| Crystal | Space group | Functional | Remark | Net magnetic moment [μB per atom] |
|---|---|---|---|---|
| SrZnAsF | No. 129 | r2SCAN | - | 0.00 |
| LiAlSe₂ | No. 122 | r2SCAN | - | 0.00 |
| NpI3 | Cmcm | r2SCAN+rVV10 | - | 0.00 |
| Sc₄CuS₂ | No. 63 | r2SCAN | - | 0.00 |
| KHf₂Te₆ | No. 38 | r2SCAN+rVV10 | - | 0.00 |
| VTcOF₅·4H₂O | No. 4 | r2SCAN+U+rVV10 | the magnetic order is undecided | 0.05 |
| Ga₂Al₄O₉ | No. 165 | HSE06 | - | 0.00 |
| La3B2N4 | Immm | r2SCAN | - | 0.00 |
| ErWC2 | Pnma | r2SCAN | 4f moments left out | 0.00 |
| Nd₂TeS₂ | No. 62 | r2SCAN+rVV10 | 4f moments left out | 0.00 |
| MnNi₄Zn₃ | No. 123 | r2SCAN | - | 0.62 |
| CaZn₇(O₂)₈ | No. 148 | r2SCANh | - | 0.00 |
| Rb3NaW2O8 | P-3m1 | r2SCAN | - | 0.00 |
| PtTe7Se32 | P1 | r2SCAN+rVV10 | - | 0.00 |
| Sr₂Au₃Ge₅ | No. 72 | r2SCAN | - | 0.00 |
| KZr₄Te₈ | No. 166 | r2SCAN+rVV10 | - | 0.00 |
| Ir₃Zn₈ | No. 12 | r2SCAN | - | 0.00 |
| CdTi₈Sn₁₅O₃₂ | No. 8 | r2SCANh | - | 0.00 |
| CaSc₂O₄ | No. 227 | r2SCAN+rVV10 | - | 0.00 |
| GdAlO₃ perovskite | - | HSE06 | - | 0.00 |
| Pt₃Se₄ | No. 166 | r2SCAN+rVV10 | - | 0.00 |
| Ca4PdCu3 | Pmm2 | LDA | - | 0.00 |
| Mg5O(OH)8 | P-3m1 | r2SCAN+rVV10 | - | 0.00 |
| Ir₇Ga | No. 225 | PBEsol | - | 0.00 |